First-principles data

| compound | space group | functional | a [angstrom] | cell length b [angstrom] | unit-cell parameter c [angstrom] |
|---|---|---|---|---|---|
| Al6PAs3Sb2 | P1, No. 1 | PBE | 4.140 | 8.297 | 9.240 |